First-principles data

Crystal  Space group  Method  Atomic volume [Å3/atom]
CsBiS2  R3m  PET-OMat-S (machine-learned potential)  31.3